## ordered Zn₀.₅Cd₀.₅O (No. 8), ε_biax = +2% in the (010) plane
PBE results
remark: doubtful
strain-induced change in total energy: 4.931 meV per atom